First-principles data

Compound, Symmetry, Case, Functional, Result
Cd6S5Se, P31m, -, HSE06, theoretical widest gap near the Fermi level 2.144 eV; theoretical gap between filled and empty levels 2.144 eV
Sr2AuSb, Fm-3m, "(110) face, 5.5 Å film", PBEsol, ionization energy 3.1 eV